Computed values

At the r²SCAN level, Y4CNS2 [No. 10] shows a length of lattice vector a of 6.349 Å, a lattice parameter b of 3.672 Å, a lattice parameter c of 6.635 Å, a density of 5.050 g/cm3, an average nearest-neighbour interatomic distance of 2.568 Å and a mean nearest-neighbour (NN) distance of yttrium for a coordination number of 6 of 2.645 Å.